DFT results

crystal & symmetry & system & functional & result \\
\hline
FeSi$_4$P$_4$ & P1 & (101) surface & HSE06, with the vacuum from r2SCAN+rVV10 & ionization energy I from DFT-HSE06 5.91 eV; EA (HSE06) 4.06 eV \\
Ce2N2Te & C2/m & (001) surface & r2SCAN+rVV10 & surface formation energy 0.7 J m-2 \\
NiIn2 & Fm-3m & (331) surface, no spin & r2SCAN+rVV10 & work function φ 4.4 eV \\
Si: the Si(001) surface with 1 As, 1 Si and 2 H added, structure a8ff56 & - & - & PBEsol & energy relative to the initial configuration -0.55 eV \\